Formula & Symmetry & Case & Theory & Remark & Result \\
\hline
Pt$_{2}$SrBa$_{3}$O$_{9}$ & P$\bar{3}$m1 & K-for-Ba substitution (KBa) (9-fold site), 1 in 6 & vdW-DF-cx & - & density of states N(E) averaged over approximately E$_{F}$ ± 0.4 eV 0.677 states/eV per atom \\
In$_{2}$ScS$_{4}$ & Imma & neutral Sc on the In site (ScIn) (4-fold site), 28-atom cell & r2SCAN+SOC & - & density of states N(E) averaged over approximately E$_{F}$ ± 0.4 eV 0.387 states/eV per atom \\
SnSi$_{2}$Ge$_{3}$ & P2$_{1}$ & neutral Sn on the Si site (SnSi) (site 2 of 2), 24-atom cell & DFT (PBEsol) & - & density of states N(E) averaged over approximately E$_{F}$ ± 0.4 eV 0.111 states/eV per atom \\
CaLaPdCu & F-43m & - & HISS & - & density of states N(E) averaged over approximately E$_{F}$ ± 0.4 eV 0.533 states/eV per atom \\
GaFeGe & Fddd & - & DFT (PBEsol) & - & density of states N(E) averaged over approximately E$_{F}$ ± 0.4 eV 0.500 states/eV per atom; spin polarization P close to the Fermi level -21.93 %; largest local magnetic moment (spin contribution) 1.196 μ_B \\
ScCaSe$_{2}$ & P4/nmm & neutral Sc on the Se site (ScSe) (next to 1 Ca and 5 Sc), 32-atom cell & WC & - & density of states N(E) averaged over approximately E$_{F}$ ± 0.4 eV 0.498 states/eV per atom \\
Ba$_{2}$Pd$_{4}$SbBi$_{3}$ & C222 & Pt-for-Pd substitution (PtPd) (site 2 of 3), 1 in 12 & MS-B86bl & - & density of states N(E) averaged over approximately E$_{F}$ ± 0.4 eV 0.503 states/eV per atom \\
HfTaS2Se2 & P3m1 & neutral Se-on-S antisite (next to 3 Ta), 24-atom cell & optB88-vdW & - & density of states N(E) averaged over approximately E$_{F}$ ± 0.4 eV 0.345 states/eV per atom \\
D024 Pt$_{3}$Ti & P6$_{3}$/mmc & Sb-for-Pt substitution (SbPt) (site 1 of 2), 1 in 24 & r2SCAN+SOC & - & density of states N(E) averaged over approximately E$_{F}$ ± 0.4 eV 0.588 states/eV per atom \\
AlB2-type YB$_{2}$ & - & - & mBEEF & - & density of states N(E) averaged over approximately E$_{F}$ ± 0.4 eV 0.281 states/eV per atom \\
Zr$_{2}$HfN$_{3}$ & P$\bar{6}$m2 & neutral vacant N site (VN) (site 3 of 3), 48-atom cell & hybrid DFT (HSE06) & - & density of states N(E) averaged over approximately E$_{F}$ ± 0.4 eV 0.222 states/eV per atom \\
Sc$_{4}$GeTe$_{3}$ & Cmmm & - & r2SCAN-L & - & density of states N(E) averaged over approximately E$_{F}$ ± 0.4 eV 0.539 states/eV per atom \\
Al$_{8}$Zr$_{3}$Y & P3m1 & Ti-for-Zr substitution (TiZr) (next to 12 Al, 3 Y and 1 Zr), 16.7% Ti & rev-vdW-DF2 & - & density of states N(E) averaged over approximately E$_{F}$ ± 0.4 eV 0.442 states/eV per atom \\
NiIr$_{2}$ & I4/mmm & - & AM05 & - & density of states N(E) averaged over approximately E$_{F}$ ± 0.4 eV 1.298 states/eV per atom \\
Ce2Ni2Al3Si5 & Cm & - & DFT (r2SCAN) & doubtful: the average over energy may be far from the value at the Fermi level itself, and can even change the other way & density of states N(E) averaged over approximately E$_{F}$ ± 0.4 eV 0.813 states/eV per atom \\
GaZnPdRh & P4mm & - & vdW-DF2 & - & density of states N(E) averaged over approximately E$_{F}$ ± 0.4 eV 0.358 states/eV per atom \\
MgPd4In3 & I4/mmm & neutral Pd-on-In antisite (8-fold site), 32-atom cell & r2SCAN+D3(BJ)-ATM & - & density of states N(E) averaged over approximately E$_{F}$ ± 0.4 eV 0.347 states/eV per atom \\
InPd$_{7}$Sb$_{2}$As$_{2}$ & C2/m & - & HISS & - & density of states N(E) averaged over approximately E$_{F}$ ± 0.4 eV 0.247 states/eV per atom \\
Nb$_{3}$CN$_{2}$ & Cmc2$_{1}$ & neutral N on the C site (NC), 24-atom cell & optB88-vdW & - & density of states N(E) averaged over approximately E$_{F}$ ± 0.4 eV 0.328 states/eV per atom \\
Mo$_{2}$Ti$_{2}$C$_{3}$ & R$\bar{3}$m & B-for-C substitution (BC) (next to 6 Ti), 1 in 12 & r2SCAN+SOC & - & density of states N(E) averaged over approximately E$_{F}$ ± 0.4 eV 0.312 states/eV per atom \\
Sn$_{2}$AgTeSe$_{3}$ & R$\bar{3}$m & neutral Se on the Ag site (SeAg), 28-atom cell & r2SCAN+SOC & - & density of states N(E) averaged over approximately E$_{F}$ ± 0.4 eV 0.340 states/eV per atom \\
tetragonal Nb$_{4}$N$_{3}$ & - & Ag-for-Nb substitution (AgNb) (5-fold site), 1 in 20 & DFT (PBEsol) & - & density of states N(E) averaged over approximately E$_{F}$ ± 0.4 eV 0.414 states/eV per atom \\
MoZr$_{2}$Ti$_{2}$C$_{5}$ & R3m & neutral Ti on the Zr site (TiZr) (site 1 of 2), 40-atom cell & r2SCAN+D3(BJ) & - & density of states N(E) averaged over approximately E$_{F}$ ± 0.4 eV 0.233 states/eV per atom \\
Nb6Mo5Pt & C2/m & neutral Mo-on-Nb antisite (next to 6 Mo, 6 Nb and 2 Pt), 24-atom cell & r2SCAN+SOC & - & density of states N(E) averaged over approximately E$_{F}$ ± 0.4 eV 0.582 states/eV per atom \\
MoBa$_{2}$O$_{4}$ & I4/mmm & neutral vacant O site (VO) (next to 2 Mo), 35-atom cell & DFT (r2SCAN) & - & density of states N(E) averaged over approximately E$_{F}$ ± 0.4 eV 0.464 states/eV per atom \\
Pd2SnSe3 & P-3 & neutral Ne interstitial, 36-atom cell & hybrid DFT (HSE06) & - & density of states N(E) averaged over approximately E$_{F}$ ± 0.4 eV 0.419 states/eV per atom \\
HfTa$_{3}$O$_{8}$ & Pmmm & - & DFT (PBEsol) & - & density of states N(E) averaged over approximately E$_{F}$ ± 0.4 eV 0.404 states/eV per atom \\
SrAs$_{3}$ & C2/m & Ge-for-As substitution (GeAs) (6-fold site), 8.33% Ge & optB88-vdW & - & density of states N(E) averaged over approximately E$_{F}$ ± 0.4 eV 0.165 states/eV per atom \\
NiCoZr$_{2}$Ge$_{2}$ & Pmc2$_{1}$ & - & r2SCAN+rVV10 & - & density of states N(E) averaged over approximately E$_{F}$ ± 0.4 eV 0.625 states/eV per atom \\
GaZn$_{2}$V & P4/mmm & neutral vanadium on the Zn site, 32-atom cell & r2SCAN+SOC & - & density of states N(E) averaged over approximately E$_{F}$ ± 0.4 eV 0.372 states/eV per atom \\
OsTiSr$_{2}$O$_{6}$ & Fm$\bar{3}$m & F-for-O substitution (FO), 1 in 18 & DFT (PBEsol) & - & density of states N(E) averaged over approximately E$_{F}$ ± 0.4 eV 0.425 states/eV per atom \\
SnSi5 & Cmc21 & neutral Li interstitial, 36-atom cell & OFR2 & - & density of states N(E) averaged over approximately E$_{F}$ ± 0.4 eV 0.174 states/eV per atom \\